Simulation summary

Task: estimate the HSE06+D3 result for HfZrPdS6 in P1 (+2% isotropic strain within the (010) plane).
Answer: maximum distance from Pd to its first-shell neighbors 2.374 Å and out-of-plane strain normal to (010) -3.821 %

Task: estimate the r2SCAN+rVV10 result for ReSn2S2Se4 in P3m1.
Answer: crystal density 6.313 g/cm3, average nearest-neighbour interatomic distance 2.625 Å, cell length a 3.576 Å, lattice constant c 19.09 Å and average nearest-neighbor distance at the 6-coordinate Sn site 2.701 Å

Q: What does GGA-PBEsol give for V2O5 (vanadium(V) oxide) in Pmma (same cell size and shape as Ta2O5)?
A: The density of states within about 0.4 eV of the Fermi energy is 0.260 states/eV per atom.

Task: estimate the r2SCAN meta-GGA result for GeSe2 in Fdd2 (+1.2% biaxial strain in the (100) plane).
Answer: cell length a 12.34 Å, unit cell dimension b 24.16 Å, lattice constant c 7.469 Å, crystal density 4.127 g/cm3, average nearest-neighbour interatomic distance 2.370 Å and shortest Se nearest-neighbour distance 2.365 Å
As measured, unstrained GeSe2 (layered, α-GeS2 type, P21/c) has a density of 4.39 g/cm³.